At the r2SCAN+rVV10 level, Ba2ZnInN (barium zinc indium nitride) (space group P21/m) shows a number of electrons in occupied 5p states per In atom of 2.8, a centroid of the occupied In 5p PDOS (E_F = 0) of -1.09 eV, a number of electrons in occupied 2p states per N atom of 4.7 and a centroid of the occupied N 2p PDOS (E_F = 0) of -1.99 eV.
According to DFT-r2SCAN, K3Cd2SbO6 (space group C2/m) has a number of electrons in occupied 3p states per K atom of 5.9, an occupied K 3p band center relative to the valence band maximum of -12.53 eV, a number of electrons in occupied 4d states per Cd atom of 10, an occupied Cd 4d band center relative to the valence band maximum of -6.39 eV, a number of electrons in occupied 5s states per Sb atom of 0.7 and an occupied Sb 5s band center relative to the valence band maximum of -7.31 eV.
At the DFT-r2SCAN level, NbV4W (space group F-43m) shows a number of electrons in occupied 4d states per Nb atom of 4.2, a centroid of the occupied Nb 4d PDOS (E_F = 0) of -1.78 eV, a number of electrons in occupied 3d states per V atom of 4.0, a centroid of the occupied V 3d PDOS (E_F = 0) of -1.43 eV, a number of electrons in occupied 5d states per W atom of 4.9 and a centroid of the occupied W 5d PDOS (E_F = 0) of -1.86 eV.
According to DFT-r2SCAN, CaTi4Se8 (calcium titanium selenide) (space group R-3m) has a number of electrons in occupied 3d states per Ti atom of 2.7, a centroid of the occupied Ti 3d PDOS (E_F = 0) of -3.02 eV, a number of electrons in occupied 4p states per Se atom of 4.7 and a centroid of the occupied Se 4p PDOS (E_F = 0) of -3.39 eV.